{"compound": "low-density a-InGaZnO4 (ρ = 4.75 g/cm³)", "system": "O atom (bonded to 2 In and 1 Zn; 3.63 Å from the defect) at interstitial H (charge -1; as a hydroxyl; nearest metals In at 2.7 Å, In at 2.8 Å, In at 2.8 Å, Ga at 2.8 Å and Ga at 2.9 Å)", "method": "HSE06 on r2SCAN geometries", "remark": "such values missed their lab check; a learned potential made the glass; it may ionize in a larger cell; metals trap two of the electrons, and in HSE06 such forms are almost never as stable as charge +1; includes a lasting rearrangement of the glass", "¹⁷O quadrupole coupling constant (C_Q) [MHz]": 5.60}